DFT results

Within BEEF-vdW, Bi6Ga5In (space group #156) is found to have a volume of 35.8 Å³/atom. K4IClBr2 (space group #82) was studied in r2SCAN (remark: without LO-TO splitting), where its highest zone-center phonon equals 149 cm-1. Within revM11, half-Heusler SnPdHf is found to have a calculated smallest direct gap of 5.880 eV. Within optB88-vdW, Ru3Al2Si (space group Cmmm) is found to have a density of states within about 0.2 eV of the Fermi level of 0.580 states/eV per atom.